{"formula": "amorphous SiO₂ film surface with an areal OH density of 4.1/nm²", "case": "reaction O-H* + HfCl4 → O-HfCl3* + HCl at a full inhibitor layer of (dimethylamino)dimethyl(octyl)silane (bound by SiMe2(nOct)(NMe2) + H* → SiC10H23* + C2H7N; 2.8 per nm²), less one molecule per cell,, A = 1.45 nm² per cell", "xc": "HSE06-D3(BJ)//r2SCAN+rVV10", "remark": "not checked against measurements; an unconfirmed saddle; one patch of a glass that a learned potential made; the reference layer relaxed to a lower form; the slab has a lower form", "TS energy relative to separated reactants [eV]": -0.15, "activation energy Ea referenced to the adsorbed state [eV]": 0.92, "shift of the transition-state energy by the inhibitor, inhibited less uninhibited surface, each at its best site [eV]": 0.58}
{"formula": "bare TiN(100)", "case": "reaction Mo(CO)6 → Mo(CO)5* + CO* at a full inhibitor layer of butyltrihydroxysilane (bound by Si(nBu)(OH)3 → SiC4H11O3* + ½ H2; 5.6 per nm²), 1.78 nm² cell", "xc": "r2SCAN+rVV10", "remark": "not checked against measurements; a structure isn't fully relaxed; a surface atom is drawn up, over an unknown barrier; from a constrained structure, not a true saddle; its electronic state is in doubt", "TS energy relative to separated reactants [eV]": 9.36, "activation energy Ea referenced to the adsorbed state [eV]": 9.68, "shift of the transition-state energy by the inhibitor, inhibited less uninhibited surface, each at its best site [eV]": 10.44}
{"formula": "clean (110) surface of tungsten", "case": "reaction Ru(tmm)(CO)3 → Ru(tmm)(CO)2* + CO* (Ru(tmm)(CO)3 = tricarbonyl(trimethylenemethane)ruthenium) at a full inhibitor layer of butanal (bound by butanal → C4H7O* + ½ H2; 4.0 per nm²), less one molecule per cell,, A = 1.48 nm² per cell", "xc": "optB88-vdW//r2SCAN+rVV10", "remark": "not checked against measurements; the inhibitors move aside, over an unknown barrier; the top may be a constrained point on the way into the layer; the top may be too high", "TS energy relative to separated reactants [eV]": 0.55}
{"formula": "clean (0001) surface of ruthenium", "case": "reaction [C4H9Si]H* + HfCl4 → [C4H9Si]HfCl3* + HCl at a full inhibitor layer of butylsilane (bound by SiH3(nBu) → SiC4H10* + H2; 6.3 per nm²), less one molecule per cell,, A = 1.57 nm² per cell", "xc": "rev-vdW-DF2//r2SCAN+rVV10", "remark": "not checked against measurements; from a constrained structure, not a true saddle; the reference layer relaxed to a lower form; the top may be a constrained point on the way into the layer", "TS energy relative to separated reactants [eV]": 2.61}
{"formula": "clean (111) surface of copper", "case": "reaction Ru(tmm)(CO)3 → Ru(CO)3* + tmm* (Ru(tmm)(CO)3 = tricarbonyl(trimethylenemethane)ruthenium) at a full inhibitor layer of isopropanol (bound by iPrOH → C3H7O* + ½ H2; 3.4 per nm²), less one molecule per cell,, A = 1.48 nm² per cell", "xc": "rev-vdW-DF2//r2SCAN+rVV10", "remark": "not checked against measurements; from a constrained structure, not a true saddle; the inhibitors move aside, over an unknown barrier; the top may be a constrained point on the way into the layer", "TS energy relative to separated reactants [eV]": 0.11, "shift of the transition-state energy by the inhibitor, inhibited less uninhibited surface, each at its best site [eV]": 0.11}
{"formula": "amorphous HfO₂ film surface with an areal OH density of 6.7/nm²", "case": "reaction HfCl4 → HfCl3* + Cl* at a full inhibitor layer of 1,2-ethanedithiol (bound by ethanedithiol + OH* → C2H5S2* + H2O; 3.3 per nm²), less one molecule per cell,, A = 1.19 nm² per cell", "xc": "r2SCAN+rVV10", "remark": "not checked against measurements; one patch of a glass that a learned potential made; the inhibitors move aside, over an unknown barrier; the top may be a constrained point on the way into the layer", "TS energy relative to separated reactants [eV]": -0.82, "shift of the transition-state energy by the inhibitor, inhibited less uninhibited surface, each at its best site [eV]": 1.46}